KAuBr2 [P21/c] was studied in r²SCAN+rVV10, where its shear modulus of elasticity equals 4 GPa and its Young's modulus equals 11 GPa.

Within DFT-r2SCAN, Co2EuGe2 [I4/mmm] is found to have a shear modulus of elasticity of 69.4 GPa and a Young's modulus of 169 GPa.

ThI2F2 [R-3m] was studied in r²SCAN+rVV10, where its shear modulus of elasticity equals 15 GPa and its Young's modulus equals 38 GPa.

Within DFT-PBE, hexagonal Be3N2 is found to have a shear modulus of elasticity of 174.5 GPa and a Young's modulus of 411 GPa.